Calculated properties

Crystal & Case & Method & Remark & Relative TS energy ΔE_TS (w.r.t. the gas-phase reactant and guest-free glass) [eV] & ΔE‡ relative to the molecule's lowest minimum beside the bond [eV] \\
\hline
SiO2 glass of ordinary density modelled by the bond-switching method & reaction Si-O + HF → Si-F + H-O of one molecule with one Si-O bond, scission of a representative 1.62 Å bond, with 4 O around the attacked silicon and 2 Si subtending 157° at the leaving oxygen & r2SCAN on r2SCAN+rVV10 geometries & barely checked against measurements; the glass is a bond-switching model; probably about 0.2 eV too low, to judge by coupled cluster on molecules & 1.36 & 1.57 \\